DFT results

the first transition state in the aqueous cleavage of the Ge-O bond of Ge(OH)3-OSiH3 (a cluster model of SiGe's oxide) by HF2⁻ (1 further explicit water, etchant at 1 mol/L, associative path; at this point: Ge-F forms) was studied in ωB97M-V/SMD//B3LYP-D4, where its Ge(central)–O(leaving) Wiberg index equals 0.67, its intrinsic atomic orbital (IAO) charge on the Ge center equals 1.75 e, its IAO-derived partial atomic charge on the O being displaced equals -1.00 e and its Wiberg bond order of the Ge–F bond being formed equals 0.17.

the second intermediate in the aqueous cleavage of the Ge-O bond of Ge(OH)3-OSiH3 (a cluster model of SiGe's oxide) by H3PO4 (1 further explicit water, etchant at 1 mol/L, associative path; at this point: adduct) was studied in ωB97M-V/SMD//B3LYP-D4, where its Ge(central)–O(leaving) Wiberg index equals 0.36, its intrinsic atomic orbital (IAO) charge on the Ge center equals 1.74 e and its IAO-derived partial atomic charge on the O being displaced equals -0.82 e.